r2SCAN predicts that GePtSrZn2 [No. 44] has a ρλ product along the least favorable axis of 15.1 ×10⁻¹⁶ Ω m².
r2SCAN gives Au8Bi3Sn3 [No. 12] a distance between the nearest gold and tin atoms of 2.76 Å, an Au–Au nearest-neighbor distance of 2.83 Å and a distance between the nearest gold and bismuth atoms of 2.88 Å.
r²SCAN+rVV10 shifted to the HSE06 gap gives Se4Tl4U [No. 12] a calculated excess of the optical onset over the energy gap of 0.54 eV, a photon energy at which the direct absorption coefficient reaches 10 μm⁻¹ of 2.86 eV, a direct contribution to the absorption coefficient at 589 nm of 0.031 per μm and an ideal solar cell efficiency for a 0.5 μm thick absorber with direct absorption only of 12.1 %.
r2SCAN predicts that La2FeCo3 [Cmcm] (remark: metallic, and in good metals electrons carry most of the heat) has a Pugh's ratio B/G of 2.49, a longitudinal sound velocity of 3.61 km s⁻¹, a shear wave velocity of 1.85 km s⁻¹, a v_m of 2.07 km s⁻¹, a Debye temperature (Θ_D) of 237 K and a minimum lattice thermal conductivity κ_min of 0.60 W/mK.
r2SCAN gives GaNiSc4Zn2 [No. 166] a 450 nm reflectance of 45 %, a 550 nm reflectance of 45 %, a 633 nm reflectance of 46 % and a 650 nm reflectance of 46 %.
r²SCAN+U predicts that Ba3Hf2MoO9 [No. 12] has an elastic stiffness C11 of 289 GPa, an elastic stiffness C12 of 97.0 GPa, an elastic stiffness C13 of 117 GPa, an elastic stiffness C22 of 318 GPa, an elastic stiffness C23 of 107 GPa and an elastic stiffness C33 of 289 GPa.
r²SCAN+rVV10 predicts that ordered Rb0.5K0.5AuTe [No. 164] has an average volume of rubidium atoms by Bader partitioning of 27.7 Å3, an average volume of potassium atoms by Bader partitioning of 20.9 Å3, an average volume of gold atoms by Bader partitioning of 31.9 Å3 and an average volume of tellurium atoms by Bader partitioning of 38.4 Å3.
r2SCAN gives AsGaSc2 [No. 63] an abs. cross section per particle volume (small sphere in water, 400–700 nm) of 15 μm²/μm³ and an abs. cross section per particle volume (small sphere in water, 700–1350 nm) of 5.7 μm²/μm³.
r²SCAN+rVV10 gives KSe6U2 [No. 71] an average interband ε₂ between 800 and 2500 nm of 6.7.
r2SCAN predicts that BaSr3Mg2 [P4mm] has a B_0 of 15 GPa.
r2SCAN gives OSc4 [No. 64] a spontaneous magnetization of 0.30 T and a Fermi-level spin polarization of -50 %.
r2SCAN predicts that In3TaTi4 [No. 139] has an ε_2^inter(0.5 eV) of 52, an ε_2^inter(0.75 eV) of 40, an ε_2^inter(1 eV) of 35, an ε_2^inter(1.25 eV) of 36, an ε_2^inter(1.5 eV) of 34 and an ε_2^inter(2 eV) of 27.
r²SCAN shifted to the HSE06 gap predicts that BaPdUO6 [P-31c] has a static index of refraction (electronic only) of 2.17, a high-frequency dielectric constant of 4.70, an index of refraction n for 589 nm light of 2.27, a Δn (long-wavelength limit) of 0.199, a double refraction for 589 nm light of 0.242 and a V_d of 14.
r²SCAN+rVV10 gives C14H9MnO7 [No. 2] an electron effective mass of 24.00 m₀.
r²SCAN+rVV10 gives Cs2P3 [No. 69] a ∂E_g/∂p of -40.3 meV/GPa, a calculated band gap volume deformation potential of 0.70 eV, a calculated slope of the minimum direct gap vs. ln(V/V_0) of 0.70 eV and a modulus of hydrostatic compression of 17.4 GPa.
r2SCAN predicts that MgAg6In [P4/mmm] has a density of states at the Fermi level of 0.26 per eV per atom.
r2SCAN gives NbMoB [Cmcm] an average interband ε₂ between 800 and 2500 nm of 40.
r²SCAN+U gives Er2Co(SO4)2(TeO3)2 [P-1] a μ_net without 4f moments of 3 μB per formula unit and a non-4f contribution to the magnetisation of 0.12 T.
r²SCAN+rVV10 shifted to the HSE06 gap predicts that Ba3CeTh2P6 [C2/m] has a calculated excess of the optical onset over the energy gap of 0.19 eV, a photon energy at which the direct absorption coefficient reaches 10 μm⁻¹ of 1.19 eV, a direct contribution to the absorption coefficient at 589 nm of 27 per μm and an ideal solar cell efficiency for a 0.5 μm thick absorber with direct absorption only of 24.0 %.
r²SCAN+rVV10 gives RbLi2CuSe2 [I4/mmm] an electron eff. mass (ab plane) of 0.44 m₀ and an effective electron mass in the c direction of 0.34 m₀.
r2SCAN predicts that La3Rh2 [No. 164] has an abs. cross section per particle volume (small sphere in water, 400–700 nm) of 14 μm²/μm³ and an abs. cross section per particle volume (small sphere in water, 700–1350 nm) of 6.3 μm²/μm³.
r2SCAN gives La4Y5 [No. 139] a number of electrons in occupied 5d states per La atom of 2.5, an occupied La 5d band centre relative to E_F of -0.95 eV, a number of electrons in occupied 4f states per La atom of 0.1, an occupied La 4f band centre relative to E_F of -0.57 eV, a number of electrons in occupied 4d states per Y atom of 1.9 and an occupied Y 4d band centre relative to E_F of -0.86 eV.
r2SCAN predicts that Au4MgSnZn2 [No. 166] has an ω_p of 7.66 eV, a root mean square (RMS) electron velocity on the Fermi surface of 11.6 ×10⁵ m/s, a product of resistivity and mean free path of 9.98 ×10⁻¹⁶ Ω m², a lowest Drude plasma frequency of 7.53 eV, a ħω_p (max) of 7.90 eV and a ρλ product along the best axis of 9.27 ×10⁻¹⁶ Ω m².
r²SCAN+rVV10 predicts that AgAlBa4 [No. 123] has an ω_p of 2.29 eV, a root mean square (RMS) electron velocity on the Fermi surface of 3.58 ×10⁵ m/s, a product of resistivity and mean free path of 36.3 ×10⁻¹⁶ Ω m², a lowest Drude plasma frequency of 0.60 eV, a ħω_p (max) of 2.77 eV and a ρλ product along the best axis of 24.9 ×10⁻¹⁶ Ω m².
r²SCAN+rVV10 shifted to the HSE06 gap gives C10H8Cl2CoN2 [No. 2] a static index of refraction (electronic only) of 1.83, a high-frequency dielectric constant of 3.36, an index of refraction n for 589 nm light of 1.89, a Δn (long-wavelength limit) of 0.379, a double refraction for 589 nm light of 0.425 and a V_d of 20.
r²SCAN+rVV10 gives La2MgBi [P4/mmm] a 450 nm reflectance of 50 %, a 550 nm reflectance of 57 %, a 633 nm reflectance of 52 % and a 650 nm reflectance of 51 %.
r2SCAN gives Au6Cu5Sc [No. 65] an atomic volume of 15 Å³/atom.
r2SCAN gives FeNi3Pt [No. 2] an elastic stiffness C45 of -23.8 GPa, an elastic stiffness C46 of -14.2 GPa and an elastic stiffness C56 of 6.1 GPa.
r2SCAN predicts that CuLa2Zr [No. 65] has a net magnetic moment μ of 0.0 μB per atom.
r2SCAN gives Ga4Mg2Zn3 [No. 69] an atomic volume of 17 Å³/atom.
r2SCAN predicts that B2FeMoW [No. 44] (remark: metallic, and in good metals electrons carry most of the heat) has a Pugh's ratio B/G of 1.56, a longitudinal sound velocity of 6.97 km s⁻¹, a shear wave velocity of 4.10 km s⁻¹, a v_m of 4.55 km s⁻¹, a Debye temperature (Θ_D) of 621 K and a minimum lattice thermal conductivity κ_min of 1.8 W/mK.
r2SCAN predicts that Si3Ti4V [No. 140] has an electric field gradient (EFG) V_zz at titanium nuclei of -0.94 ×10²¹ V/m², an EFG asymmetry (Ti) of 0.87, a Ti quadrupolar coupling constant C_Q (absolute value) of 5.63 MHz, a highest nuclear quadrupole resonance frequency of titanium of 1.11 MHz, an electric field gradient (EFG) V_zz at vanadium nuclei of -3.46 ×10²¹ V/m² and an EFG asymmetry (V) of 0.00.